Br1 Cl1 In2, two-dimensional crystal, biaxial in-plane strain ε = +2%
functional: DFT-PBEsol
calculated Eg: 2.1 eV

Cd3 S4 Sn1 (space group R-3m), at the lattice parameters of Cd3GeS4
functional: MS2
calculated Eg: 0.0 eV

Ge2 N2 O1 (space group Cmc21), biaxially strained by +1% in the (001) plane, cell otherwise fixed
functional: PBE0@PBE
calculated Eg: 4.9 eV

Cu1 Mg1 P1 (space group Pnma), [100], [001] shear strain component = +3%
functional: DFT-PBEsol
calculated Eg: 0.0 eV